formula & system & functional & remark & result \\
\hline
Si(OSiH3)2(OH)-OH + OH⁻ Si-O bond-cleavage step in water, on a cluster model of SiO2 & extra explicit waters: 3, etchant: 1 M, mechanism: associative & LC-ωPBE-D3(BJ)/SMD//B3LYP-D4 & this method missed its lab check & Gibbs energy of the reactant complex relative to the separated reactants (25 °C) -8.6 kJ/mol; Gibbs energy of the first transition state relative to the separated reactants (Si-O forms and H transfer, 25 °C) 50.7 kJ/mol; Gibbs energy of the intermediate relative to the separated reactants (adduct, 25 °C) 13.9 kJ/mol; Gibbs energy of the second transition state relative to the separated reactants (Si-O breaks and H transfer, 25 °C) 49.8 kJ/mol; Gibbs energy of the product complex relative to the separated reactants (25 °C) -5.7 kJ/mol \\
Si–C bond-breaking reaction in NH3-assisted aqueous hydrolysis of a low-k organosilicate, modeled by the Si(OSiH3)2(OH)-CH3 cluster & extra explicit waters: 3, etchant: 1 M, mechanism: associative & ωB97M-V/SMD//B3LYP-D4 & this method missed its lab check & Gibbs energy of the reactant complex relative to the separated reactants (25 °C) 23.1 kJ/mol; Gibbs energy of the first transition state relative to the separated reactants (Si-O forms and H transfer, 25 °C) 69.2 kJ/mol; Gibbs energy of the intermediate relative to the separated reactants (adduct, 25 °C) 60.2 kJ/mol; Gibbs energy of the second transition state relative to the separated reactants (Si-C breaks and H transfer, 25 °C) 164.6 kJ/mol; Gibbs energy of the product complex relative to the separated reactants (25 °C) -71.7 kJ/mol \\
aqueous reaction of the OH⁻ ion with SnF3–OSi(OH)3 (a molecular model of tin silicate) to cleave the Sn–O linkage & 3 additional explicit water molecules, 1 M etchant, hydrolysis & ωB97M-V/C-PCM//B3LYP-D4 & this method missed its lab check; includes the metal's uptake of water; the metal may hold too few waters; forms with a further bridge, which can be much lower, were left out & Gibbs energy of the reactant complex relative to the separated reactants (25 °C) -225.5 kJ/mol; Gibbs energy of the transition state relative to the separated reactants (Sn-O breaks, 25 °C) -174.0 kJ/mol; Gibbs energy of the product complex relative to the separated reactants (25 °C) -215.4 kJ/mol \\
aqueous reaction Si(NH2)2(OH)-N(SiH3)2 + H3PO4 + H3O⁺ (Si–N cleavage, silicon nitride cluster model) & 1 M pre-complexed etchant, +3 explicit H2O, associative route & r2SCAN-D4/SMD//B3LYP-D4 & this method missed its lab check & Gibbs energy of the reactant complex relative to the separated reactants (25 °C) -20.8 kJ/mol; Gibbs energy of the first intermediate relative to the separated reactants (adduct, 25 °C) -33.0 kJ/mol; Gibbs energy of the second transition state relative to the separated reactants (H transfer, 25 °C) -32.8 kJ/mol; Gibbs energy of the second intermediate relative to the separated reactants (adduct, 25 °C) -71.0 kJ/mol; Gibbs energy of the third transition state relative to the separated reactants (Si-O forms and H transfer, 25 °C) -47.1 kJ/mol; Gibbs energy of the third intermediate relative to the separated reactants (adduct, 25 °C) -58.8 kJ/mol \\
Si-H cleavage by OH⁻(aq) in Si(SiH3)3-H (cluster model for Si) & 1 extra explicit H2O, 1 M etchant, associative mechanism & ωB97M-V/SMD//B3LYP-D4 & this method missed its lab check; with so few waters the separated reactants lie too high, so the etchant seems too reactive & Gibbs energy of the reactant complex relative to the separated reactants (25 °C) 28.1 kJ/mol; Gibbs energy of the first transition state relative to the separated reactants (Si-O forms, 25 °C) 32.2 kJ/mol; Gibbs energy of the intermediate relative to the separated reactants (adduct, 25 °C) 6.6 kJ/mol; Gibbs energy of the second transition state relative to the separated reactants (Si-H breaks and H transfer, 25 °C) 49.8 kJ/mol; Gibbs energy of the product complex relative to the separated reactants (25 °C) -59.5 kJ/mol \\
Si-Si bond cleavage in Si(OH)3-SiF3 (a cluster model of silicon) by HF in aqueous solution & extra explicit waters: 3, etchant: 1 M, mechanism: associative & ωB97M-V/SMD//B3LYP-D4 & this method missed its lab check & Gibbs energy of the reactant complex relative to the separated reactants (25 °C) 16.9 kJ/mol; Gibbs energy of the first transition state relative to the separated reactants (Si-F forms and 2 H transfers, 25 °C) 31.9 kJ/mol; Gibbs energy of the first intermediate relative to the separated reactants (adduct, 25 °C) 9.2 kJ/mol; Gibbs energy of the second transition state relative to the separated reactants (Si-Si breaks, 25 °C) 33.7 kJ/mol; Gibbs energy of the second intermediate relative to the separated reactants (with the bond broken and a new group on the center, 25 °C) -0.9 kJ/mol; Gibbs energy of the product complex relative to the separated reactants (25 °C) -126.2 kJ/mol \\
water attack on cluster-modeled MoO3 (MoO2(OH)-OMoO2OH) with Mo-O bond rupture in aqueous solution & no further explicit waters, etchant at 1 mol/L, hydrolysis & r2SCAN-D4/SMD//B3LYP-D4 & this method missed its lab check; includes the metal's uptake of water; the metal may hold too few waters; forms with a further bridge, which can be much lower, were left out & Gibbs energy of the reactant complex relative to the separated reactants (25 °C) -1.2 kJ/mol; Gibbs energy of the transition state relative to the separated reactants (Mo-O breaks, 25 °C) 30.2 kJ/mol; Gibbs energy of the product complex relative to the separated reactants (25 °C) 20.2 kJ/mol \\
the aqueous cleavage of the Si-C bond of SiF3-C6H5 (a cluster model of a low-k film, as made or after a plasma) by HF2⁻ & 3 further explicit waters, etchant at 1 mol/L, associative path & LC-ωPBE-D3(BJ)/SMD//B3LYP-D4 & this method missed its lab check & Gibbs energy of the reactant complex relative to the separated reactants (25 °C) 28.9 kJ/mol; Gibbs energy of the first intermediate relative to the separated reactants (adduct, 25 °C) -8.2 kJ/mol; Gibbs energy of the second transition state relative to the separated reactants (Si-F forms and H transfer, 25 °C) 20.8 kJ/mol; Gibbs energy of the second intermediate relative to the separated reactants (adduct, 25 °C) 6.7 kJ/mol; Gibbs energy of the third transition state relative to the separated reactants (Si-C breaks and H transfer, 25 °C) 84.6 kJ/mol; Gibbs energy of the product complex relative to the separated reactants (25 °C) -104.9 kJ/mol \\
the aqueous oxidation of the Si-Ge bond of Si(GeH3)(OH)2-GeH3 (a cluster model of SiGe) by HO2⁻ & no further explicit waters, etchant at 1 mol/L, multistep oxidation & ωB97M-V/C-PCM//B3LYP-D4 & this method missed its lab check; with so few waters the separated reactants lie too high, so the etchant seems too reactive & Gibbs energy of the reactant complex relative to the separated reactants (25 °C) -54.4 kJ/mol; Gibbs energy of the first transition state relative to the separated reactants (Si-O forms and H transfer, 25 °C) -24.4 kJ/mol; Gibbs energy of the intermediate relative to the separated reactants (adduct, 25 °C) -72.7 kJ/mol; Gibbs energy of the second transition state relative to the separated reactants (Ge-O forms, Si-Ge breaks, O-O breaks and H transfer, 25 °C) -50.3 kJ/mol; Gibbs energy of the product complex relative to the separated reactants (25 °C) -515.0 kJ/mol \\
oxidative attack of H2O2 on the Si–Si bond of SiH(SiH3)2–SiH3 (a cluster representing silicon) in water & no further explicit waters, etchant at 1 mol/L, one-step oxidation & r2SCAN-D4/SMD//B3LYP-D4 & this method missed its lab check & Gibbs energy of the reactant complex relative to the separated reactants (25 °C) 24.9 kJ/mol; Gibbs energy of the transition state relative to the separated reactants (2 Si-O bonds form, Si-Si breaks and O-O breaks, 25 °C) 153.3 kJ/mol; Gibbs energy of the product complex relative to the separated reactants (25 °C) -451.3 kJ/mol \\
H3O⁺-mediated Ti–O bond hydrolysis in Ti(OH)3–OTi(OH)3 (TiO2 cluster model) in aqueous solution & 3 additional explicit water molecules, 1 M etchant, hydrolysis & LC-ωPBE-D3(BJ)/SMD//B3LYP-D4 & this method missed its lab check; includes the metal's uptake of water; the metal may hold too few waters; forms with a further bridge, which can be much lower, were left out & Gibbs energy of the reactant complex relative to the separated reactants (25 °C) -8.5 kJ/mol; Gibbs energy of the transition state relative to the separated reactants (Ti-O breaks, 25 °C) 24.3 kJ/mol; Gibbs energy of the product complex relative to the separated reactants (25 °C) 13.7 kJ/mol \\
water attack on cluster-modeled SiO2 (SiF3-OSiH3) with Si-O bond rupture in aqueous solution & associative reaction in pure water with 2 more waters included explicitly & DLPNO-CCSD(T)/CBS//B3LYP-D4 plus ωB97M-V/SMD solvation & this method missed its lab check & Gibbs energy of the reactant complex relative to the separated reactants (25 °C) 25.3 kJ/mol; Gibbs energy of the first intermediate relative to the separated reactants (adduct, 25 °C) 19.6 kJ/mol; Gibbs energy of the second transition state relative to the separated reactants (H transfer, 25 °C) 42.5 kJ/mol; Gibbs energy of the second intermediate relative to the separated reactants (adduct, 25 °C) 31.1 kJ/mol; Gibbs energy of the third transition state relative to the separated reactants (H transfer, 25 °C) 41.0 kJ/mol; Gibbs energy of the third intermediate relative to the separated reactants (adduct, 25 °C) 38.5 kJ/mol \\
aqueous cleavage of the Si-H bond of SiF3-H by F⁻ with NH4⁺ & 1 M pre-complexed etchant, +3 explicit H2O, associative route & LC-ωPBE-D3(BJ)/SMD//B3LYP-D4 & this method missed its lab check & Gibbs energy of the reactant complex relative to the separated reactants (25 °C) 31.7 kJ/mol; Gibbs energy of the first intermediate relative to the separated reactants (adduct, 25 °C) -26.4 kJ/mol; Gibbs energy of the second transition state relative to the separated reactants (Si-O forms, 25 °C) -8.1 kJ/mol; Gibbs energy of the second intermediate relative to the separated reactants (adduct, 25 °C) -13.1 kJ/mol; Gibbs energy of the third transition state relative to the separated reactants (Si-H breaks and 3 H transfers, 25 °C) 35.4 kJ/mol; Gibbs energy of the product complex relative to the separated reactants (25 °C) -112.0 kJ/mol \\
H2O2-induced oxidation in water of the Ga–P linkage in a Ga(OH)2(H2O)–PH2 cluster representing GaP & multistep oxidation, 1 extra explicit water, 1 M etchant & ωB97M-V/SMD//B3LYP-D4 & this method missed its lab check; includes the metal's uptake of water; the metal may hold too few waters & Gibbs energy of the reactant complex relative to the separated reactants (25 °C) 4.5 kJ/mol; Gibbs energy of the first transition state relative to the separated reactants (Ga-O forms, 25 °C) 32.2 kJ/mol; Gibbs energy of the first intermediate relative to the separated reactants (with the bond whole and a new group other than water on the metal, 25 °C) 21.2 kJ/mol; Gibbs energy of the second transition state relative to the separated reactants (3 H transfers, 25 °C) 78.7 kJ/mol; Gibbs energy of the second intermediate relative to the separated reactants (with the bond whole and a new group other than water on the metal, 25 °C) 23.9 kJ/mol; Gibbs energy of the product complex relative to the separated reactants (25 °C) -344.3 kJ/mol \\
Si nitride Si-N bond cleavage by OH⁻ (SiF3-NHSiH3 cluster, aqueous phase) & 1 extra explicit H2O, 1 M etchant, associative mechanism & ωB97M-V/SMD//B3LYP-D4 & this method missed its lab check; with so few waters the separated reactants lie too high, so the etchant seems too reactive & Gibbs energy of the reactant complex relative to the separated reactants (25 °C) -25.6 kJ/mol; Gibbs energy of the first transition state relative to the separated reactants (Si-O forms and 2 H transfers, 25 °C) 16.7 kJ/mol; Gibbs energy of the intermediate relative to the separated reactants (adduct, 25 °C) -105.6 kJ/mol; Gibbs energy of the second transition state relative to the separated reactants (Si-N breaks and 2 H transfers, 25 °C) -30.7 kJ/mol; Gibbs energy of the product complex relative to the separated reactants (25 °C) -120.8 kJ/mol \\
the aqueous cleavage of the Si-Si bond of SiH2-SiH2 in the ring SiH2(SiH2)5 (a cluster model of amorphous silicon) by HF2⁻ & 3 further explicit waters, etchant at 1 mol/L, associative path & r2SCAN-D4/SMD//B3LYP-D4 & this method missed its lab check & Gibbs energy of the reactant complex relative to the separated reactants (25 °C) 27.7 kJ/mol; Gibbs energy of the first transition state relative to the separated reactants (Si-F forms and 2 H transfers, 25 °C) 65.0 kJ/mol; Gibbs energy of the first intermediate relative to the separated reactants (adduct, 25 °C) 55.5 kJ/mol; Gibbs energy of the second intermediate relative to the separated reactants (with the bond broken and a new group on the center, 25 °C) 90.5 kJ/mol; Gibbs energy of the third transition state relative to the separated reactants (2 H transfers, 25 °C) 95.1 kJ/mol; Gibbs energy of the product complex relative to the separated reactants (25 °C) -42.6 kJ/mol \\
the aqueous cleavage of the Si-O bond of SiF2-O in the ring SiF2O(SiH2O) (a cluster model of strained SiO2) by water (helped by H3PO4) & 3 further explicit waters, etchant at 1 mol/L, associative path & PBE0-D3(BJ)/SMD//B3LYP-D4 & this method missed its lab check & Gibbs energy of the reactant complex relative to the separated reactants (25 °C) 26.0 kJ/mol; Gibbs energy of the intermediate relative to the separated reactants (adduct, 25 °C) -34.8 kJ/mol; Gibbs energy of the product complex relative to the separated reactants (25 °C) -110.7 kJ/mol \\
aqueous acid hydrolysis of the Si-H bond of Si(SiH3)F2-H, a cluster model of silicon, with H3O⁺ & extra explicit waters: 3, etchant: 1 M, mechanism: associative & DLPNO-CCSD(T)/CBS//B3LYP-D4 plus ωB97M-V/SMD solvation & this method missed its lab check; probably too high, as the hydronium must stay beside the bond & Gibbs energy of the reactant complex relative to the separated reactants (25 °C) 36.7 kJ/mol; Gibbs energy of the first intermediate relative to the separated reactants (adduct, 25 °C) 57.6 kJ/mol; Gibbs energy of the second intermediate relative to the separated reactants (adduct, 25 °C) 84.2 kJ/mol; Gibbs energy of the third transition state relative to the separated reactants (Si-H breaks and H transfer, 25 °C) 113.7 kJ/mol; Gibbs energy of the product complex relative to the separated reactants (25 °C) -48.3 kJ/mol \\
aqueous oxidation of the Ge-Ge bond of GeH3-GeH3 (a cluster model of germanium) by H2O2 with HF & 3 additional explicit water molecules, 1 M preassociated etchant, single-step oxidation & ωB97M-V/C-PCM//B3LYP-D4 & this method missed its lab check & Gibbs energy of the reactant complex relative to the separated reactants (25 °C) 41.2 kJ/mol; Gibbs energy of the product complex relative to the separated reactants (25 °C) -328.1 kJ/mol \\
low-k OSG Si-O scission by 2 HF (aqueous, cluster model Si(CH3)(OH)2-OSi(OH)3) & 1 M pre-complexed etchant, +3 explicit H2O, associative route & r2SCAN-D4/SMD//B3LYP-D4 & this method missed its lab check & Gibbs energy of the reactant complex relative to the separated reactants (25 °C) 7.1 kJ/mol; Gibbs energy of the first transition state relative to the separated reactants (Si-F forms, 25 °C) 62.9 kJ/mol; Gibbs energy of the intermediate relative to the separated reactants (adduct, 25 °C) 48.6 kJ/mol; Gibbs energy of the product complex relative to the separated reactants (25 °C) 0.8 kJ/mol \\
Si-Br acid hydrolysis of Si(SiH3)3-Br with H3O⁺ (halogen-etched Si cluster model, aqueous) & 1 extra explicit H2O, 1 M etchant, associative mechanism & r2SCAN-D4/SMD//B3LYP-D4 & this method missed its lab check; with so few waters the separated reactants lie too high, so the etchant seems too reactive & Gibbs energy of the reactant complex relative to the separated reactants (25 °C) 41.0 kJ/mol; Gibbs energy of the intermediate relative to the separated reactants (adduct, 25 °C) 89.1 kJ/mol; Gibbs energy of the product complex relative to the separated reactants (25 °C) 86.8 kJ/mol \\
rupture of the Si–O linkage of Si(OSiH3)(OH)F-OSiH3 (a molecular model of SiO2) on attack by HF together with HCl in water & 1 M pre-complexed etchant, +3 explicit H2O, associative route & ωB97M-V/SMD//B3LYP-D4 & this method missed its lab check & Gibbs energy of the reactant complex relative to the separated reactants (25 °C) 19.1 kJ/mol; Gibbs energy of the first transition state relative to the separated reactants (Si-F forms and H transfer, 25 °C) 46.9 kJ/mol; Gibbs energy of the first intermediate relative to the separated reactants (adduct, 25 °C) 38.2 kJ/mol; Gibbs energy of the second intermediate relative to the separated reactants (adduct, 25 °C) 32.8 kJ/mol; Gibbs energy of the third transition state relative to the separated reactants (Si-O breaks, 25 °C) 36.9 kJ/mol; Gibbs energy of the product complex relative to the separated reactants (25 °C) 10.9 kJ/mol \\
the aqueous cleavage of the W-O bond of WO2(OH)-OWO2OH (a cluster model of WO3) by F⁻ & 1 further explicit water, etchant at 1 mol/L, a path on which the metal first binds the new group & LC-ωPBE-D3(BJ)/SMD//B3LYP-D4 & this method missed its lab check; includes the metal's uptake of water; the metal may hold too few waters; with so few waters the separated reactants lie too high, so the etchant seems too reactive; forms with a further bridge, which can be much lower, were left out & Gibbs energy of the reactant complex relative to the separated reactants (25 °C) -57.4 kJ/mol; Gibbs energy of the first transition state relative to the separated reactants (W-F forms and H transfer, 25 °C) -50.7 kJ/mol; Gibbs energy of the intermediate relative to the separated reactants (with the bond whole and a new group other than water on the metal, 25 °C) -95.0 kJ/mol; Gibbs energy of the product complex relative to the separated reactants (25 °C) -56.7 kJ/mol \\
HF2⁻-induced splitting of TaO(OH)2-OTaO(OH)2 (Ta2O5 model cluster) at its Ta–O bond under aqueous conditions & 6 additional explicit water molecules, 1 M etchant, pathway in which the metal first binds the incoming group & PBE0-D3(BJ)/SMD//B3LYP-D4 & this method missed its lab check; includes the metal's uptake of water; the metal may hold too few waters; forms with a further bridge, which can be much lower, were left out & Gibbs energy of the reactant complex relative to the separated reactants (25 °C) -90.1 kJ/mol; Gibbs energy of the first transition state relative to the separated reactants (Ta-F forms, 25 °C) -55.5 kJ/mol; Gibbs energy of the first intermediate relative to the separated reactants (with the bond whole and a new group other than water on the metal, 25 °C) -106.1 kJ/mol; Gibbs energy of the second transition state relative to the separated reactants (Ta-F forms and 2 H transfers, 25 °C) -75.5 kJ/mol; Gibbs energy of the second intermediate relative to the separated reactants (with the bond whole and a new group other than water on the metal, 25 °C) -138.8 kJ/mol; Gibbs energy of the third transition state relative to the separated reactants (H transfer, 25 °C) -102.2 kJ/mol \\
aqueous cleavage of the Sn-O bond of Sn(OH)3-OIn(OH)2(H2O) (a cluster model of an oxide of In, Ga, Zn or Sn, such as IGZO or ITO) by H2O2 (keeping its O-O bond) & 3 additional explicit water molecules, 1 M etchant, pathway in which the metal first binds the incoming group & ωB97M-V/C-PCM//B3LYP-D4 & this method missed its lab check; includes the metal's uptake of water; the metal may hold too few waters; forms with a further bridge, which can be much lower, were left out & Gibbs energy of the reactant complex relative to the separated reactants (25 °C) -100.8 kJ/mol; Gibbs energy of the first transition state relative to the separated reactants (Sn-O forms and H transfer, 25 °C) -89.2 kJ/mol; Gibbs energy of the intermediate relative to the separated reactants (with the bond whole and a new group other than water on the metal, 25 °C) -111.2 kJ/mol; Gibbs energy of the second transition state relative to the separated reactants (Sn-O breaks, 25 °C) -57.4 kJ/mol; Gibbs energy of the product complex relative to the separated reactants (25 °C) -73.0 kJ/mol \\
the aqueous cleavage of the Mo-O bond of MoO2(OH)-OMoO2OH (a cluster model of MoO3) by OH⁻ & 4 further explicit waters, etchant at 1 mol/L, hydrolysis & r2SCAN-D4/SMD//B3LYP-D4 & this method missed its lab check; includes the metal's uptake of water; the metal may hold too few waters; forms with a further bridge, which can be much lower, were left out & Gibbs energy of the reactant complex relative to the separated reactants (25 °C) -116.7 kJ/mol; Gibbs energy of the transition state relative to the separated reactants (Mo-O breaks, 25 °C) -68.0 kJ/mol; Gibbs energy of the product complex relative to the separated reactants (25 °C) -98.0 kJ/mol \\
the aqueous cleavage of the Si-N bond of SiF3-N(CH3)2 (a cluster model of SiCN) by water (helped by H3PO4) & 3 further explicit waters, etchant at 1 mol/L, associative path & ωB97M-V/SMD//B3LYP-D4 & this method missed its lab check & Gibbs energy of the reactant complex relative to the separated reactants (25 °C) 25.4 kJ/mol; Gibbs energy of the first transition state relative to the separated reactants (Si-O forms and H transfer, 25 °C) 33.1 kJ/mol; Gibbs energy of the first intermediate relative to the separated reactants (adduct, 25 °C) -50.4 kJ/mol; Gibbs energy of the second transition state relative to the separated reactants (Si-O forms, 25 °C) -22.6 kJ/mol; Gibbs energy of the second intermediate relative to the separated reactants (adduct, 25 °C) -68.5 kJ/mol; Gibbs energy of the third transition state relative to the separated reactants (Si-O breaks and 2 H transfers, 25 °C) -9.0 kJ/mol \\
aqueous cleavage of the Si-Si bond of SiF3-SiH2PH2 (a cluster model of phosphorus-doped silicon) by water & associative reaction in pure water with 3 more waters included explicitly & r2SCAN-D4/SMD//B3LYP-D4 & this method missed its lab check & Gibbs energy of the reactant complex relative to the separated reactants (25 °C) 18.3 kJ/mol; Gibbs energy of the first transition state relative to the separated reactants (Si-O forms and H transfer, 25 °C) 45.3 kJ/mol; Gibbs energy of the intermediate relative to the separated reactants (adduct, 25 °C) 5.2 kJ/mol; Gibbs energy of the second transition state relative to the separated reactants (Si-Si breaks and H transfer, 25 °C) 81.8 kJ/mol; Gibbs energy of the product complex relative to the separated reactants (25 °C) -92.2 kJ/mol \\
In-N bond cleavage of InCl2(H2O)-NHIn(OH)2(H2O) by aqueous H2O2 on a path conserving the O-O bond of H2O2, with InCl2(H2O)-NHIn(OH)2(H2O) a cluster model of InN & 3 additional explicit water molecules, 1 M etchant, pathway in which the metal first binds the incoming group & LC-ωPBE-D3(BJ)/SMD//B3LYP-D4 & this method missed its lab check; includes the metal's uptake of water; the metal may hold too few waters; forms with a further bridge, which can be much lower, were left out & Gibbs energy of the reactant complex relative to the separated reactants (25 °C) -17.2 kJ/mol; Gibbs energy of the first transition state relative to the separated reactants (In-O forms and H transfer, 25 °C) 7.5 kJ/mol; Gibbs energy of the intermediate relative to the separated reactants (with the bond whole and a new group other than water on the metal, 25 °C) -12.4 kJ/mol; Gibbs energy of the second transition state relative to the separated reactants (In-N breaks and 2 H transfers, 25 °C) 48.8 kJ/mol; Gibbs energy of the product complex relative to the separated reactants (25 °C) -37.0 kJ/mol \\
water attack on cluster-modeled SiO2 (Si(OH)2F-OSi(OH)3) with Si-O bond rupture in aqueous solution & with 1 more explicit water, in pure H2O, adduct-forming associative path & ωB97M-V/SMD//B3LYP-D4 & this method missed its lab check & Gibbs energy of the reactant complex relative to the separated reactants (25 °C) 3.8 kJ/mol; Gibbs energy of the first transition state relative to the separated reactants (Si-O forms, 25 °C) 39.1 kJ/mol; Gibbs energy of the first intermediate relative to the separated reactants (adduct, 25 °C) 34.2 kJ/mol; Gibbs energy of the second transition state relative to the separated reactants (2 H transfers, 25 °C) 76.3 kJ/mol; Gibbs energy of the second intermediate relative to the separated reactants (adduct, 25 °C) 53.0 kJ/mol; Gibbs energy of the product complex relative to the separated reactants (25 °C) 27.6 kJ/mol \\
the aqueous cleavage of the Ti-O bond of Ti(OH)3-OTi(OH)3 (a cluster model of TiO2) by HF & 2 further explicit waters, etchant at 1 mol/L, a path on which the metal first binds the new group & r2SCAN-D4/SMD//B3LYP-D4 & this method missed its lab check; includes the metal's uptake of water; the metal may hold too few waters; forms with a further bridge, which can be much lower, were left out & Gibbs energy of the reactant complex relative to the separated reactants (25 °C) -4.8 kJ/mol; Gibbs energy of the first transition state relative to the separated reactants (Ti-F forms, 25 °C) 10.5 kJ/mol; Gibbs energy of the intermediate relative to the separated reactants (with the bond whole and a new group other than water on the metal, 25 °C) -37.5 kJ/mol; Gibbs energy of the second transition state relative to the separated reactants (Ti-O breaks, 25 °C) 19.7 kJ/mol; Gibbs energy of the product complex relative to the separated reactants (25 °C) -2.1 kJ/mol \\
aqueous Hf(OH)F2-OHf(OH)3 + H3PO4 reaction (Hf–O cleavage, HfO2 cluster model) & 3 additional explicit water molecules, 1 M etchant, pathway in which the metal first binds the incoming group & LC-ωPBE-D3(BJ)/SMD//B3LYP-D4 & this method missed its lab check; includes the metal's uptake of water; the metal may hold too few waters; forms with a further bridge, which can be much lower, were left out & Gibbs energy of the reactant complex relative to the separated reactants (25 °C) -118.6 kJ/mol; Gibbs energy of the first transition state relative to the separated reactants (Hf-O forms, 25 °C) -103.1 kJ/mol; Gibbs energy of the first intermediate relative to the separated reactants (with the bond whole and a new group other than water on the metal, 25 °C) -164.5 kJ/mol; Gibbs energy of the second intermediate relative to the separated reactants (with the bond whole and a new group other than water on the metal, 25 °C) -116.9 kJ/mol; Gibbs energy of the product complex relative to the separated reactants (25 °C) -141.6 kJ/mol \\